PtCu3 (space group Pmm2, No. 25) by DFT-LDA -> electronic DOS in a window of about ±0.2 eV centered on the Fermi energy 0.354 states/eV per atom
TiMnCo4 (space group F-43m) by MACE-MPA-0 (machine-learned potential) -> lowest zone-center optical phonon frequency (negative if imaginary) 87.61 cm^-1
Ni2SSe (space group P-4m2), on the lattice of Pt2SSe by DFT (PBEsol) (remark: doubtful) -> magnetic moment per atom 0.03 μB per atom
SrCu2O2 (space group I41/amd, No. 141), +1% (001) biaxial strain by r2SCAN meta-GGA -> directionally averaged hole effective mass (harmonic mean) 0.805 mₑ, energy relative to the unstrained structure 0.646 meV/atom, mean in-plane normal stress in the tension-positive convention 0.912 GPa